Calculated properties

compound; symmetry; theory; remark; mixing enthalpy with respect to P-62m Y3RhAl3Ge2 and P-62m Y3RhIn3Ge2 [meV atom⁻¹]
Y6Rh2AlIn5Ge4; Amm2; GAM; doubtful: it includes the strain energy of another functional's geometry; 6.825
Y3RhAlIn2Ge2; Ama2; hybrid DFT (HSE06); doubtful: it includes the strain energy of another functional's geometry; 3.863